Computed values

| compound | case | method | remark | QCC C_Q for Zn-67 [MHz] |
|---|---|---|---|---|
| low-density amorphous InGaZnO4 (4.75 g/cm³) | Zn atom (bonded to 4 O; 3.09 Å from the defect) at interstitial H (charge -1; as a hydroxyl; nearest metals Ga at 2.4 Å, In at 2.5 Å, Zn at 2.7 Å, In at 2.9 Å and In at 3.0 Å) | HSE06 on r2SCAN geometries | such values missed their lab check; a learned potential made the glass; metals trap two of the electrons, and in HSE06 such forms are almost never as stable as charge +1 | 31.0 |